[ωB97M-V//r2SCAN+rVV10] MeCHO adsorbed on α-cristobalite SiO2(101) with 4.9 single silanols per nm², coverage 0.61 per nm², reacted: C2H5O2 (with OH from the surface, on Si) (remark: the same calculation in r2SCAN+rVV10 missed its lab check; other products may be lower): energy of reactive adsorption from the gas phase, negative for exothermic adsorption = -0.88 eV
[DFT-r2SCAN] interstitial H in amorphous InGaZnO4 (cooling rate of 3 × 10¹² K/s), O-site average, CN(O–In) = 4 (remark: a learned potential made the glass; not checked against measurements): energy referenced to the average over O sites, charge +1 = 0.31 eV